Computed values

Compound & Space group & Method & Result \\
\hline
Cl6 Ga1 Rb1 Zr1 & P$\bar{3}$1c, no. 163 & r2SCAN+rVV10 & mean Bader basin volume (Rb) 28.7 Å³; mean Bader basin volume (Ga) 23.5 Å³; mean Bader basin volume (Zr) 11.7 Å³; mean Bader basin volume (Cl) 35.0 Å³ \\
La1 Pd2 Zn2 & I4/mmm, no. 139 & DFT-r2SCAN & formation energy -0.66 eV/atom \\